Calculated properties

The reaction Ga(NH2)* + 2 F* → Ga vacancy + GaF2(NH2)(g) at a top Ga atom (originally bonded to 3 F and 2 O) on fluorinated β-Ga2O3(010) with 11.6×10¹⁴ F/cm² (1.37 nm² cell) was studied in r2SCAN+rVV10 (remark: not checked against measurements; the surface is metastable, as it has a lower form), where its desorption energy of the etching product equals 5.67 eV.

The reaction MgCl2(NMe3)* + 2 H* (on O) → Mg vacancy holding 2 H + MgCl2(NMe3)(g) at a top Mg atom (originally bonded to 5 O) on MgO(100) at zero adsorbate coverage (1.41 nm² cell) was studied in r2SCAN+rVV10 (remark: not checked against measurements; a state may be metastable), where its desorption energy of the etching product equals 2.82 eV.

The reaction In(OH)2* + F* → In vacancy + InF(OH)2(g) at a top In atom (originally bonded to 3 O and 3 F) on fluorine-terminated bixbyite-type In2O3(111) with a F surface density of 3.4 nm⁻² (1.78 nm² cell) was studied in rev-vdW-DF2//r2SCAN+rVV10 (remark: not checked against measurements), where its desorption energy of the etching product equals 5.71 eV.

Within ωB97M-V//r2SCAN+rVV10, the reaction Al(OH)2* + F* → Al vacancy + AlF(OH)2(g) at a top Al atom (originally bonded to 6 F) on (01-12) surface of α-AlF3 at its hexacoordinate site (1.92 nm² cell) (remark: not checked against measurements) is found to have a desorption energy of the etching product of 6.27 eV.

Within rev-vdW-DF2//r2SCAN+rVV10, the reaction Pb(NMe2)* + F* → Pb vacancy + PbF(NMe2)(g) at a top Pb atom (originally bonded to 7 F) on (111) face of β-PbF2 (1.35 nm² cell) (remark: not checked against measurements; may include a rearrangement of the surface; the vacancy's form may be peculiar to r2SCAN+rVV10) is found to have a desorption energy of the etching product of 2.23 eV.

Within HSE06-D3(BJ)//r2SCAN+rVV10, the reaction Co(acac)2* → Co(acac)2(g) at the added Co atom (originally bonded to 4 Cl) on CoCl2(10-14) with one added CoCl2 unit (1.49 nm² cell) (remark: not checked against measurements; another spin state is close in energy) is found to have a desorption energy of the etching product of 1.46 eV.

The reaction Mg(dmae)* + Cl* → Mg vacancy + MgCl(dmae)(g) (dmae = 2-dimethylaminoethoxide) at a top Mg atom (originally bonded to 5 Cl) on MgCl2(10-14) (1.56 nm² cell) was studied in r2SCAN+rVV10 (remark: not checked against measurements), where its desorption energy of the etching product equals 4.05 eV.

Within HSE06-D3(BJ)//r2SCAN+rVV10, the reaction Hf(NMe3)* + 4 F* → Hf vacancy + HfF4(NMe3)(g) at a top Hf atom (originally bonded to 6 F; already out on the surface, 6.3 Å from its lattice site) on fluorinated (-111)-oriented slab of monoclinic HfO2 with 18.3 × 10¹⁴ fluorine atoms per cm² (in a rebuilt form of the surface, 1.31 nm² cell) (remark: not checked against measurements; the surface has many rebuilt forms, and lower ones may exist; the surface is metastable, as it has a lower form) is found to have a desorption energy of the etching product of 3.10 eV.